DFT results

Ga$_2$ReN$_3$ in Cmc2$_1$ by DFT-r2SCAN -> formation energy per atom -0.07 eV atom⁻¹
Rb$_2$TiSe$_2$S in P$\bar{1}$ by r2SCAN+rVV10 -> formation energy per atom -1.50 eV atom⁻¹